Simulation summary

r2SCAN+rVV10 gives Ba₄SbAsO (space group Cmcm) an average QTAIM atomic volume of Ba of 29.1 Å^3, an average QTAIM atomic volume of Sb of 57.0 Å^3, an average QTAIM atomic volume of As of 50.2 Å^3 and an average QTAIM atomic volume of O of 16.5 Å^3.
r²SCAN gives ScZr₂Co (space group Pnma) an average QTAIM atomic volume of Sc of 13.1 Å^3, an average QTAIM atomic volume of Zr of 22.0 Å^3 and an average QTAIM atomic volume of Co of 23.8 Å^3.
r2SCAN+rVV10 predicts that C₆H₅Cu₂N₅ (space group P2₁/c) has an average QTAIM atomic volume of Cu of 12.8 Å^3, an average QTAIM atomic volume of C of 9.9 Å^3, an average QTAIM atomic volume of N of 16.7 Å^3 and an average QTAIM atomic volume of H of 5.1 Å^3.
r²SCAN gives Ca2TiSn2O8 (space group C2/m) an average QTAIM atomic volume of Ca of 12.6 Å^3, an average QTAIM atomic volume of Ti of 6.8 Å^3, an average QTAIM atomic volume of Sn of 10.2 Å^3 and an average QTAIM atomic volume of O of 15.1 Å^3.
r2SCAN+rVV10 predicts that LaYTe₃ (space group Cmcm) has an average QTAIM atomic volume of La of 23.6 Å^3, an average QTAIM atomic volume of Y of 16.2 Å^3 and an average QTAIM atomic volume of Te of 42.8 Å^3.
r²SCAN predicts that YMn₄Se₈ (space group R-3m) has an average QTAIM atomic volume of Y of 15.3 Å^3, an average QTAIM atomic volume of Mn of 11.0 Å^3 and an average QTAIM atomic volume of Se of 32.1 Å^3.
r2SCAN+rVV10 gives K₂ThSnS₄ (space group P2/m) an average QTAIM atomic volume of K of 21.2 Å^3, an average QTAIM atomic volume of Th of 21.3 Å^3, an average QTAIM atomic volume of Sn of 23.2 Å^3 and an average QTAIM atomic volume of S of 33.5 Å^3.
r²SCAN predicts that Rb₂Zn₃S₄ (space group Ibam) has an average QTAIM atomic volume of Rb of 27.1 Å^3, an average QTAIM atomic volume of Zn of 13.2 Å^3 and an average QTAIM atomic volume of S of 30.6 Å^3.
r²SCAN gives ThCo₂Si₂ (space group I4/mmm) an average QTAIM atomic volume of Th of 20.4 Å^3, an average QTAIM atomic volume of Co of 13.6 Å^3 and an average QTAIM atomic volume of Si of 15.4 Å^3.
r2SCAN+rVV10 gives CsRbAg₂HfSe₄ (space group P2) an average QTAIM atomic volume of Cs of 36.9 Å^3, an average QTAIM atomic volume of Rb of 29.5 Å^3, an average QTAIM atomic volume of Ag of 23.3 Å^3, an average QTAIM atomic volume of Hf of 14.8 Å^3 and an average QTAIM atomic volume of Se of 36.2 Å^3.
r²SCAN predicts that YTa4C4 (space group I4/m) has an average QTAIM atomic volume of Y of 13.7 Å^3, an average QTAIM atomic volume of Ta of 13.7 Å^3 and an average QTAIM atomic volume of C of 12.5 Å^3.
r2SCAN+rVV10 predicts that C17H12Cl2N2O2Pb (space group P-1) has an average QTAIM atomic volume of N of 13.5 Å^3, an average QTAIM atomic volume of H of 6.3 Å^3, an average QTAIM atomic volume of Pb of 25.2 Å^3, an average QTAIM atomic volume of C of 10.5 Å^3, an average QTAIM atomic volume of O of 16.3 Å^3 and an average QTAIM atomic volume of Cl of 31.8 Å^3.
r²SCAN predicts that Y2Rh3AuGe4 (space group P-4m2) has an average QTAIM atomic volume of Y of 15.7 Å^3, an average QTAIM atomic volume of Rh of 20.3 Å^3, an average QTAIM atomic volume of Au of 22.0 Å^3 and an average QTAIM atomic volume of Ge of 16.5 Å^3.
r²SCAN gives Ba₃ZnON₂ (space group P4/mmm) an average QTAIM atomic volume of Ba of 26.2 Å^3, an average QTAIM atomic volume of Zn of 20.2 Å^3, an average QTAIM atomic volume of O of 18.0 Å^3 and an average QTAIM atomic volume of N of 18.9 Å^3.
r²SCAN gives ZrTaNb (space group I4mm) an average QTAIM atomic volume of Zr of 17.1 Å^3, an average QTAIM atomic volume of Ta of 22.0 Å^3 and an average QTAIM atomic volume of Nb of 20.1 Å^3.
r²SCAN gives Fe₃PdPt₆ (space group P2₁/m) an average QTAIM atomic volume of Fe of 9.8 Å^3, an average QTAIM atomic volume of Pd of 14.2 Å^3 and an average QTAIM atomic volume of Pt of 16.9 Å^3.
r2SCAN+rVV10 gives Rb5AgAs2 (space group P63/mmc) an average QTAIM atomic volume of Rb of 32.7 Å^3, an average QTAIM atomic volume of Ag of 33.9 Å^3 and an average QTAIM atomic volume of As of 51.7 Å^3.
r²SCAN predicts that Pb₂In(PO₄)(P₂O₇) (space group P2₁/c) has an average QTAIM atomic volume of Pb of 21.9 Å^3, an average QTAIM atomic volume of In of 11.3 Å^3, an average QTAIM atomic volume of P of 2.8 Å^3 and an average QTAIM atomic volume of O of 15.3 Å^3.
r²SCAN predicts that La5YCu6 (space group Immm) has an average QTAIM atomic volume of La of 24.1 Å^3, an average QTAIM atomic volume of Y of 17.0 Å^3 and an average QTAIM atomic volume of Cu of 24.4 Å^3.
r²SCAN gives Ca₃NiP₂ (space group Pnma) an average QTAIM atomic volume of Ca of 14.6 Å^3, an average QTAIM atomic volume of Ni of 18.6 Å^3 and an average QTAIM atomic volume of P of 33.1 Å^3.
r2SCAN+rVV10 predicts that K₃Na₂TlCl₆ (space group C2/m) has an average QTAIM atomic volume of K of 20.9 Å^3, an average QTAIM atomic volume of Na of 9.9 Å^3, an average QTAIM atomic volume of Tl of 30.6 Å^3 and an average QTAIM atomic volume of Cl of 36.7 Å^3.
r²SCAN gives Na₆U₂Mo₄O₂₁ (space group P-1) an average QTAIM atomic volume of Na of 8.8 Å^3, an average QTAIM atomic volume of U of 14.2 Å^3, an average QTAIM atomic volume of Mo of 10.3 Å^3 and an average QTAIM atomic volume of O of 16.4 Å^3.
r²SCAN gives Nb₈In (space group I4/mmm) an average QTAIM atomic volume of Nb of 18.1 Å^3 and an average QTAIM atomic volume of In of 21.4 Å^3.
r²SCAN gives Pu3SnH (space group Pm-3m) an average QTAIM atomic volume of Pu of 24.4 Å^3, an average QTAIM atomic volume of Sn of 34.2 Å^3 and an average QTAIM atomic volume of H of 6.0 Å^3.
r²SCAN predicts that Hf₂Co₃Sn₂ (space group R3m) has an average QTAIM atomic volume of Hf of 14.2 Å^3, an average QTAIM atomic volume of Co of 15.1 Å^3 and an average QTAIM atomic volume of Sn of 21.0 Å^3.
r²SCAN gives Na2MnTiS4 (space group P2/m) an average QTAIM atomic volume of Na of 8.9 Å^3, an average QTAIM atomic volume of Mn of 11.0 Å^3, an average QTAIM atomic volume of Ti of 9.2 Å^3 and an average QTAIM atomic volume of S of 28.0 Å^3.
r2SCAN+rVV10 predicts that Cs₃AuPo (space group P6₃/m) has an average QTAIM atomic volume of Cs of 43.8 Å^3, an average QTAIM atomic volume of Au of 39.0 Å^3 and an average QTAIM atomic volume of Po of 67.9 Å^3.
r2SCAN+U predicts that Rb3Ag2CrF9 (space group P-3m1) has an average QTAIM atomic volume of Rb of 24.5 Å^3, an average QTAIM atomic volume of Ag of 16.0 Å^3, an average QTAIM atomic volume of Cr of 7.5 Å^3 and an average QTAIM atomic volume of F of 14.3 Å^3.
r2SCAN+rVV10 gives Ba₂Y₃Se₆ (space group C2/m) an average QTAIM atomic volume of Ba of 28.1 Å^3, an average QTAIM atomic volume of Y of 15.6 Å^3 and an average QTAIM atomic volume of Se of 38.3 Å^3.
r2SCAN+rVV10 gives C4H10N2O2 (space group Pnma) an average QTAIM atomic volume of C of 7.9 Å^3, an average QTAIM atomic volume of H of 5.1 Å^3, an average QTAIM atomic volume of O of 17.5 Å^3 and an average QTAIM atomic volume of N of 17.8 Å^3.
r²SCAN predicts that FeCo₅ (space group Cmmm) has an average QTAIM atomic volume of Fe of 10.6 Å^3 and an average QTAIM atomic volume of Co of 11.2 Å^3.
r²SCAN gives Ba8PtAu4 (space group R-3m) an average QTAIM atomic volume of Ba of 43.4 Å^3, an average QTAIM atomic volume of Pt of 45.6 Å^3 and an average QTAIM atomic volume of Au of 46.1 Å^3.